Calculated properties

Crystal, Space group, Case, Functional, Remark, ⁹¹Zr anisotropic hyperfine coupling constant b (A∥ = a + 2b) [MHz]
monoclinic ZrO2, P21/c, "Ge on Zr's site next to Si on Zr's site, charge +1, spin 1/2, about C1 symmetry, nucleus: Zr with 7 O at 2.00 to 2.44 Å, 2.12 Å from the atom with the most spin", HSE06, the isotropic part lacks core polarization, 0.78
ordered Hf0.5Zr0.5O2, Pc, "defect pair of Ga on the Hf site and H at an interstitial site, polar orthorhombic phase, Hf and Zr in alternate (001) planes, charge -1, spin 1/2, about C1 symmetry, nucleus: Zr with 7 O at 2.03 to 2.28 Å, 3.28 Å from the atom with the most spin", DD-PBE0 on HSE06 geometries, this charge is never the stable one; the isotropic part lacks core polarization, -0.48